Simulation summary

| Compound | Symmetry | Case | Functional | Remark | Result |
|---|---|---|---|---|---|
| monoclinic zirconia | No. 14 | nitrogen-germanium pair (N_O–Ge_Zr), charge 0, spin 1/2, on the O site with 3 Zr at a mean 2.09 Å, about C1 symmetry, nucleus: Zr with 6 O at 2.03 to 2.27 Å and 1 N at 2.28 Å, 2.28 Å from the atom with the most spin | DFT-HSE06 | this charge is never the stable one | quadrupole interaction constant eQV_zz/h for zirconium-91 26.5 MHz; asymmetry parameter of the electric-field-gradient (EFG) tensor 0.42; site spin magnetisation (Voronoi-cell integration) -0.004 electrons; local s-channel spin population (PAW-sphere projection) -0.003 electrons; d-orbital spin population in the atom's PAW sphere -0.005 electrons |
| HZO (HfZrO4) | No. 7 | substitutional yttrium on the hafnium site (Y_Hf), polar orthorhombic phase, Hf and Zr in alternate (001) planes, charge +1, spin 1, about C1 symmetry, nucleus: Zr with 7 O at 2.06 to 2.24 Å, 4.21 Å from the atom with the most spin | DD-PBE0 on HSE06 geometries | a lower, rearranged state exists; the defect's images may have set the spin's place | quadrupole interaction constant eQV_zz/h for zirconium-91 31.0 MHz; site spin magnetisation (Voronoi-cell integration) -0.021 electrons |
| ZrSiO4 | I41/amd | N on O's site next to a vacancy of O, charge +2, spin 1/2, about Cs symmetry, nucleus: Zr with 6 O at 2.05 to 2.33 Å and 1 N at 2.23 Å, 2.23 Å from the atom with the most spin | DFT-HSE06 | - | quadrupole interaction constant eQV_zz/h for zirconium-91 -56.4 MHz; asymmetry parameter of the electric-field-gradient (EFG) tensor 0.26; site spin magnetisation (Voronoi-cell integration) -0.008 electrons; local s-channel spin population (PAW-sphere projection) -0.003 electrons; p contribution to the site's PAW-sphere spin magnetisation -0.001 electrons; d-orbital spin population in the atom's PAW sphere -0.007 electrons |